First-principles data

Calculations on a neutral vacancy on the platinum sublattice in Cu6 Pt1 Zn1 (P4/mmm, No. 123) (32-atom cell, from the pure elements) with DFT (r2SCAN) yield a formation enthalpy of 2.1 eV.
With r2SCAN+SOC, we obtain for a neutral interstitial hydrogen atom in Bi1 Ca2 O6 Sn1 (R3, No. 146) (30-atom cell, from the pure elements) a formation enthalpy of 1.3 eV.